Calculated properties

r²SCAN predicts that Hf3Pd3CuAu2In3 in Imm2 has an average distance from Au to its 8 nearest neighbors of 2.874 Å.